{"compound": "B2 YAu", "space_group": "No. 221", "system": "(110) surface, outermost layer YAu, subsurface YAu", "method": "r2SCAN meta-GGA", "isotropic surface stress f (tensile positive) [N/m]": 1.8}